compound; system; theory; Q_B(Fe) [e]; Hirshfeld-partitioned spin magnetization on Fe [μB]; total magnetisation [μB]; d_min(Fe–C) [Å]
single Fe atom on freestanding graphene containing a 21.8° tilt grain boundary composed of 5-7 rings; as adsorbed; r2SCAN+rVV10; 0.88; 2.67; 2; 2.11